Simulation summary

Task: estimate the r2SCAN on r2SCAN+rVV10 geometries result for a C atom (in CH3AlCl; bonded to 3 H and Al) of the adsorbed product of the step N-H* + AlMe2Cl → N-AlMeCl* + CH4 on AlN(10-10) with one NH2 adsorbed at each top-layer Al site and one H at each top-layer N site (surface coverage 1.08 nm⁻²) (remark: the product may have lower forms).
Answer: Bader charge of C (ground state) -0.68 e, Bader charge of C (with the core hole, counting its charge) -1.35 e and adsorbate's gain of Bader electrons with the core hole (which overstates the charge transfer) 0.15

Q: What does r2SCAN on r2SCAN+rVV10 geometries give for a C atom (in C2H6Al; bonded to 3 H and Al, and to Zn of the surface) of reacted AlMe3 (split into C2H6Al (on O and Zn) and CH3 (on In)) on clean a-InGaZnO4 slab (surface coverage 0.86 nm⁻²) (remark: one small patch, and a learned potential made the glass; other products may be lower)?
A: The Bader charge of C (ground state) is -0.77 e, the Bader charge of C (with the core hole, counting its charge) is -1.39 e and the adsorbate's gain of Bader electrons with the core hole (which overstates the charge transfer) is 0.21.

Task: estimate the r2SCAN on r2SCAN+rVV10 geometries result for a C atom (in C7H10HfN; bonded to 3 H and N) of the adsorbed product of the step O-Hf(C5H5)(NMe2)2* → O-Hf(C5H5)(NMeCH2)* + HNMe2 (earlier: HfCp(NMe2)3 binds at O-H and loses NMe2 as HNMe2) on α-cristobalite SiO2(101) with 4.9 single silanols per nm² (coverage 0.61 per nm²) (remark: the product may have lower forms).
Answer: Bader charge of C (ground state) 0.39 e, Bader charge of C (with the core hole, counting its charge) -0.73 e and adsorbate's gain of Bader electrons with the core hole (which overstates the charge transfer) 0.10

Q: What does r2SCAN on r2SCAN+rVV10 geometries give for a C atom (in C2H5; bonded to 3 H and C) of reacted ZnEt2 (split into C2H5Zn (on Ir) and C2H5 (on Ir)) on adsorbate-free Ir (111) facet (surface coverage 0.98 nm⁻²) (remark: other products may be lower)?
A: The Bader charge of C (ground state) is -0.03 e, the Bader charge of C (with the core hole, counting its charge) is -1.12 e and the adsorbate's gain of Bader electrons with the core hole (which overstates the charge transfer) is 0.51.

Q: What does r2SCAN on r2SCAN+rVV10 geometries give for a C atom (in C5H8O2; bonded to 3 H and C; one of 2 alike) of reacted acetylacetone (enol) (inserted into a surface Si-Si bond) on silicon (100) surface (2×1) whose dimers each carry one hydrogen atom and one NH2 group, with all the groups on the same side of the row (surface coverage 0.85 nm⁻²) (remark: other products may be lower)?
A: The Bader charge of C (ground state) is -0.01 e, the Bader charge of C (with the core hole, counting its charge) is -1.13 e, the adsorbate's gain of Bader electrons with the core hole (which overstates the charge transfer) is 0.15 and the range of the initial-state C 1s shifts over the like atoms (highest less lowest) is 0.07 eV.

Q: What does r2SCAN on r2SCAN+rVV10 geometries give for a C atom (bonded to 3 H and C) of intact adsorbed EtSH on amorphous Al2O3 surface with F at an areal density of 7.2 atoms/nm² (surface coverage 0.90 nm⁻²) (remark: one small patch, and a learned potential made the glass; the surface is metastable, as it has a lower form; a bond of the surface opens)?
A: The Bader charge of C (ground state) is -0.02 e, the Bader charge of C (with the core hole, counting its charge) is -1.11 e and the adsorbate's gain of Bader electrons with the core hole (which overstates the charge transfer) is 0.07.

Task: estimate the r2SCAN on r2SCAN+rVV10 geometries result for a C atom (bonded to 3 H and Si; one of 6 alike) of intact adsorbed SiMe3(NHSiMe3) on clean (-111)-oriented monoclinic HfO2 surface (surface coverage 0.76 nm⁻²) (remark: at best metastable, as a reacted form is lower).
Answer: Bader charge of C (ground state) -0.72 e, Bader charge of C (with the core hole, counting its charge) -1.36 e, adsorbate's gain of Bader electrons with the core hole (which overstates the charge transfer) 0.10 and range of the initial-state C 1s shifts over the like atoms (highest less lowest) 0.55 eV

Task: estimate the r2SCAN on r2SCAN+rVV10 geometries result for a C atom (bonded to 2 H and 2 C; C-C 1.48 to 1.52 Å) of intact adsorbed Ru(EtCp)2 on clean (110) surface of RuAl (surface coverage 1.00 nm⁻²) (remark: partly dissociated, with a bond stretched by over 18%; at best metastable, as a reacted form is lower).
Answer: Bader charge of C (ground state) 0.04 e, Bader charge of C (with the core hole, counting its charge) -1.08 e and adsorbate's gain of Bader electrons with the core hole (which overstates the charge transfer) 0.69

Task: estimate the r2SCAN on r2SCAN+rVV10 geometries result for a C atom (bonded to 2 H, C and Ga) of intact adsorbed GaEt3 on clean (100) surface of TiN (surface coverage 0.86 nm⁻²).
Answer: Bader charge of C (ground state) -0.33 e

Q: What does r2SCAN on r2SCAN+rVV10 geometries give for a C atom (bonded to 3 H and O) of intact adsorbed MeOH on clean CoSi2(111) with the surface stacking sequence Si/Co/Si (surface coverage 0.91 nm⁻²)?
A: The Bader charge of C (ground state) is 0.34 e, the Bader charge of C (with the core hole, counting its charge) is -0.71 e and the adsorbate's gain of Bader electrons with the core hole (which overstates the charge transfer) is 0.49.

Task: estimate the r2SCAN on r2SCAN+rVV10 geometries result for a C atom (bonded to 3 H and C) of intact adsorbed EtSH on bare NiAl(110) (coverage 1.08 per nm²).
Answer: Bader charge of C (ground state) 0.04 e

Task: estimate the r2SCAN on r2SCAN+rVV10 geometries result for a C atom (in C2H4; bonded to 2 H and C, and to 2 Ru of the surface; one of 2 alike) of the adsorbed product of the step Et* → CH2=CH2* + H* (earlier: Et is adsorbed alone) on adsorbate-free Ru (0001) facet (surface coverage 0.99 nm⁻²) (remark: the product may have lower forms).
Answer: Bader charge of C (ground state) -0.25 e, Bader charge of C (with the core hole, counting its charge) -1.16 e and adsorbate's gain of Bader electrons with the core hole (which overstates the charge transfer) 0.79

Task: estimate the r2SCAN on r2SCAN+rVV10 geometries result for a C atom (in C2H5Zn; bonded to 2 H, C and Zn) of reacted ZnEt2 (split into C2H5Zn (on Ge) and C2H5 (on Si)) on H/Si0.5Ge0.5(100)-(2×1) with two H per dimer, one on each atom (surface coverage 0.82 nm⁻²) (remark: one random arrangement of the alloy; other products may be lower).
Answer: Bader charge of C (ground state) -0.26 e

Task: estimate the r2SCAN on r2SCAN+rVV10 geometries result for a C atom (in C2H6NSn; bonded to 3 H and N, and to Ti of the surface) of reacted Sn(NMe2)4 (split into C2H6NSn (on Si and Ti), 2 × C2H6N (on Ti) and C2H6N (on Si)) on bare C54-TiSi2(001) (coverage 0.64 per nm²) (remark: the thin slab distorts; the surface is metastable, as it has a lower form; other products may be lower).
Answer: Bader charge of C (ground state) 0.43 e, Bader charge of C (with the core hole, counting its charge) -0.75 e and adsorbate's gain of Bader electrons with the core hole (which overstates the charge transfer) 0.57

Task: estimate the r2SCAN on r2SCAN+rVV10 geometries result for a C atom (bonded to 2 H and C, and to Cu of the surface; one of 2 alike) of intact adsorbed C2H4 on bare Cu(111) (coverage 1.14 per nm²).
Answer: Bader charge of C (ground state) -0.19 e, Bader charge of C (with the core hole, counting its charge) -1.26 e and adsorbate's gain of Bader electrons with the core hole (which overstates the charge transfer) 0.81

Q: What does r2SCAN on r2SCAN+rVV10 geometries give for a C atom (bonded to 2 H, C and S) of intact adsorbed EtSH on adsorbate-free W (110) facet (surface coverage 0.88 nm⁻²) (remark: at best metastable, as a reacted form is lower)?
A: The Bader charge of C (ground state) is -0.06 e, the Bader charge of C (with the core hole, counting its charge) is -1.09 e and the adsorbate's gain of Bader electrons with the core hole (which overstates the charge transfer) is 0.69.

Task: estimate the r2SCAN result for a carbon–nitrogen defect pair (CO–NO) in monoclinic Ga2O3 (charge +1, on the O site with 3 Ga at 1.84 to 1.94 Å, atom: C with 1 N at 1.30 Å and 2 Ga at 1.96 to 2.06 Å, part of the defect).
Answer: Bader charge of C (ground state) 0.02 e

Task: estimate the r2SCAN on r2SCAN+rVV10 geometries result for a C atom (bonded to 3 H and N; one of 3 alike) of gaseous trimethylamine (NMe3) (free molecule).
Answer: Bader charge of C (ground state) 0.34 e and Bader charge of C (with the core hole, counting its charge) -0.76 e

Q: What does r2SCAN on r2SCAN+rVV10 geometries give for a C atom (bonded to 3 H and Si, and to Ta of the surface; one of 2 alike) of intact adsorbed SiMe3(NHSiMe3) on clean c-TaN(100) with a distorted structure (surface coverage 0.65 nm⁻²) (remark: the thin slab distorts; the surface is metastable, as it has a lower form; at best metastable, as a reacted form is lower; the hole is probably overscreened in this small cell)?
A: The Bader charge of C (with the core hole, counting its charge) is -1.50 e and the adsorbate's gain of Bader electrons with the core hole (which overstates the charge transfer) is 0.40.

Q: What does r2SCAN give for an arsenic–vacancy defect pair (AsSi–VC) in 4H-SiC (space group P6_3mc) (4H polytype, charge -1, on the C site with 4 Si at 1.89 Å and the Si site with 4 C at 1.89 to 1.90 Å, atom: C with 3 Si at 1.87 to 1.89 Å and 1 As at 1.99 Å, 2.0 Å from the defect) (remark: the vacancy's electrons may be shared out unevenly)?
A: The Bader charge of C (ground state) is -2.30 e and the change in the Bader charge of C (from the perfect crystal) is 0.43 e.

Task: estimate the r2SCAN on r2SCAN+rVV10 geometries result for a C atom (bonded to H, 2 C and Ru; one of 7 alike) of intact adsorbed Ru(EtCp)2 on clean (-111)-oriented monoclinic ZrO2 surface (surface coverage 0.75 nm⁻²).
Answer: Bader charge of C (ground state) -0.10 e, Bader charge of C (with the core hole, counting its charge) -1.21 e, adsorbate's gain of Bader electrons with the core hole (which overstates the charge transfer) 0.09 and range of the initial-state C 1s shifts over the like atoms (highest less lowest) 0.18 eV

Q: What does r2SCAN on r2SCAN+rVV10 geometries give for a C atom (in C7H9Ru; bonded to 3 C and Ru) of the adsorbed product of the step N-H* + Ru(EtCp)2 → N-Ru(EtCp)* + EtCpH on β-Si3N4(0001) termination carrying 6.0 NH2 + 6.0 NH per nm² (surface coverage 0.67 nm⁻²) (remark: the product may have lower forms)?
A: The Bader charge of C (ground state) is -0.08 e, the Bader charge of C (with the core hole, counting its charge) is -1.16 e and the adsorbate's gain of Bader electrons with the core hole (which overstates the charge transfer) is 0.28.

Task: estimate the r2SCAN on r2SCAN+rVV10 geometries result for a C atom (in C8H10O2Ru; bonded to 3 H and C; one of 2 alike) of the adsorbed product of the step Ru(dmbd)(CO)3 → Ru(dmbd)(CO)2* + CO* (dmbd = 2,3-dimethylbutadiene) on bare Mo(110) (coverage 0.89 per nm²) (remark: the product may have lower forms; a charge-transfer final state, so the main line may lie higher).
Answer: Bader charge of C (with the core hole, counting its charge) -1.12 e and adsorbate's gain of Bader electrons with the core hole (which overstates the charge transfer) 0.75

Q: What does r2SCAN on r2SCAN+rVV10 geometries give for a C atom (bonded to 3 H and C; one of 3 alike) of gaseous triethoxyborane (B(OEt)3) (isolated molecule)?
A: The Bader charge of C (ground state) is 0.11 e and the Bader charge of C (with the core hole, counting its charge) is -1.07 e.